Calculated properties

According to r2SCAN meta-GGA, Ar in an interstitial position (Ar(i)) in cubic diamond (carbon) has a Bader charge on Ar for defect charge state q = +2 of 0.07 e, a Bader charge on Ar for defect charge state q = +1 of -0.10 e and a Bader charge on Ar for defect charge state q = 0 of -0.13 e.